Simulation summary

When thermal ALD of Mo on Mo(110) from MoO2I2, then N2H4 (doses: 10 Pa for 2 s then 100 Pa for 10 s, with 5 s purges) is calculated with a mean-field microkinetic model on r²SCAN+rVV10//rev-vdW-DF2 (worse than guessing on published processes) (remark: this model missed its lab check; saturation is unsure, as dense layers rebuild the surface; no growth of Mo, with solid MoN favoured; that may be false, as this functional puts deposition too far uphill), the net growth per cycle (GPC) of Mo at 200 °C is 0.00 atoms/nm², the net growth per cycle (GPC) of Mo at 300 °C is 0.00 atoms/nm² and the net growth per cycle (GPC) of Mo at 400 °C is 0.00 atoms/nm².